Calculated properties

HSE06 run on Y3PtPd2In3 (10-10) surface (P-62m), 6.6 Å film (remark: doubtful) finished: near-Fermi-level density of states (DOS, window half-width ≈ 0.2 eV) = 0.477 states/eV per atom
LDA run on Zr2TaTe6 (C2/m) finished: near-Fermi-level density of states (DOS, window half-width ≈ 0.2 eV) = 0.487 states/eV per atom
r2SCAN run on YPd7Si2 (100) surface (I4/mmm), 4.0 Å film finished: near-Fermi-level density of states (DOS, window half-width ≈ 0.2 eV) = 0.432 states/eV per atom
r2SCAN run on CaIrGa3 (100) surface (I4mm), 8.4 Å film finished: near-Fermi-level density of states (DOS, window half-width ≈ 0.2 eV) = 0.514 states/eV per atom
PBEsol run on Ca2Cu2Si (C2/c), (010) surface, 11.0 Å film finished: near-Fermi-level density of states (DOS, window half-width ≈ 0.2 eV) = 0.461 states/eV per atom
r2SCAN+D3(BJ)-ATM+SOC run on Hf2NbSnS8 (P2/m), nanosheet, 1 layer finished: near-Fermi-level density of states (DOS, window half-width ≈ 0.2 eV) = 0.264 states/eV per atom
GAM run on TaNi4P2 (001) surface (P42/mnm), 7.0 Å film finished: near-Fermi-level density of states (DOS, window half-width ≈ 0.2 eV) = 0.752 states/eV per atom
rVV10 run on Ti2TaW2Mo4 (C2/m) finished: near-Fermi-level density of states (DOS, window half-width ≈ 0.2 eV) = 0.745 states/eV per atom